Simulation summary

Calculations on the (101̄0) face of trigonal ordered Ge₀.₁₂₅Si₀.₈₇₅O₂ (P3₁21) with r²SCAN (remark: perhaps lowered by a distortion) yield a surface energy per unit area of 2.19 J m-2. Calculations on the (110) surface of YWB4 (Cmmm) with r2SCAN+rVV10 yield a surface energy per unit area of 2.98 J m-2. With GGA-PBEsol, we obtain for the (110) surface of LiCuSb (F-43m) a surface energy per unit area of 0.88 J m-2. With r2SCAN+rVV10, we obtain for the (0 1 0) face of monoclinic PbS₂ (P2) a surface energy per unit area of 0.38 J m-2. With r²SCAN, we obtain for the (1 1 0) face of quadruple perovskite PbHg₃Ti₄O₁₂ (Im3̄) a surface energy per unit area of 0.96 J m-2. Calculations on the (0001) surface of LiGaGeSi4As2 (R3m) with r2SCAN+rVV10 yield a surface energy per unit area of 0.39 J m-2. Calculations on the (1 0 1̄) face of monoclinic YZrO₃ (C2) with r²SCAN yield a surface energy per unit area of 1.59 J m-2. Calculations on the (1 0 2) face of monoclinic Ba₂Sr₂AsPH₂ (P2₁/m) with r2SCAN+rVV10 yield a surface energy per unit area of 0.68 J m-2. Calculations on the (011̄8) face of rhombohedral La₂Al₃Th₂Si₃O₅ (R3̄m) with r²SCAN yield a surface energy per unit area of 0.99 J m-2. Calculations on the (101̄4) face of rhombohedral Ni₂O₃ (R3̄c) with r²SCAN yield a surface energy per unit area of 1.49 J m-2. Calculations on the (213) surface of CaLaAgS3 (Pnma) with r²SCAN yield a surface energy per unit area of 0.69 J m-2. With r2SCAN+rVV10, we obtain for the (110) surface of Mg2TeS (Pna21) a surface energy per unit area of 0.54 J m-2. With r²SCAN, we obtain for the (112̄0) face of rhombohedral Mg₃InP₃ (R3m) a surface energy per unit area of 0.71 J m-2. With r²SCAN, we obtain for the (101̄7) face of rhombohedral CaGdCoNi₃ (R3m) a surface energy per unit area of 1.41 J m-2. Calculations on the (3 0 2̄) face of monoclinic BeAl₄Te₇ (P2₁) with r²SCAN yield a surface energy per unit area of 0.36 J m-2. With r²SCAN, we obtain for the (0 1 0) face of orthorhombic ZnAlON (Pca2₁) a surface energy per unit area of 1.13 J m-2. With r2SCAN+rVV10, we obtain for the (1 0 2) face of monoclinic Se₅S (P2/c) (remark: perhaps lowered by a distortion) a surface energy per unit area of 0.18 J m-2. Calculations on the (1 0 1) face of orthorhombic TaNiIr (Pnma) (treated as non-magnetic) with r²SCAN yield a surface energy per unit area of 2.65 J m-2. Calculations on the (0001) face of trigonal Si₅C₂N₄ (P31m) with r²SCAN (remark: may be polar) yield a surface energy per unit area of 3.43 J m-2. With r²SCAN, we obtain for the (1 1 1) face of cubic IrInAs (F4̄3m) a surface energy per unit area of 0.72 J m-2. With r²SCAN, we obtain for the (1 1̄ 0) face of triclinic CeBi₆O₁₂ (P1) a surface energy per unit area of 0.37 J m-2. Calculations on the (0 0 1) face of tetragonal ordered Mg₀.₂₅Hg₀.₂₅Cd₀.₅S (I4̄2m) with r2SCAN+rVV10 yield a surface energy per unit area of 0.75 J m-2. With r2SCAN+rVV10, we obtain for the (1 0 0) face of orthorhombic InSb₃O₆ (Pbca) a surface energy per unit area of 0.45 J m-2. With r²SCAN, we obtain for the (010) surface of K2CoPt2S4 (C2/m) a surface energy per unit area of 0.11 J m-2. With r²SCAN, we obtain for the (3 1 0) face of tetragonal Mo₂MnB₂ (P4/mbm) a surface energy per unit area of 3.20 J m-2. Calculations on the (0 4 1) face of orthorhombic TlCu₃Sc₂S₅ (Cmcm) with r²SCAN yield a surface energy per unit area of 0.49 J m-2. With r²SCAN, we obtain for the (1 0 0) face of tetragonal ordered Mg₀.₅Zn₀.₅S (P4̄m2) a surface energy per unit area of 0.60 J m-2. Calculations on the (112) surface of Mo2B (Fddd) with r²SCAN yield a surface energy per unit area of 3.26 J m-2. Calculations on the (1 0 0) face of orthorhombic LiBe₂BO₄ (Pmn2₁) with r²SCAN yield a surface energy per unit area of 1.22 J m-2. Calculations on the (111) surface of SrFe2O4 (Cmc21) with r²SCAN (remark: may be polar) yield a surface energy per unit area of 1.18 J m-2. With r²SCAN, we obtain for the (10-10) surface of IrBO3 (P63/m) a surface energy per unit area of 1.15 J m-2. Calculations on the (3 1 1̄) face of monoclinic CaY₃O₂N₂ (C2/m) with r²SCAN yield a surface energy per unit area of 1.08 J m-2.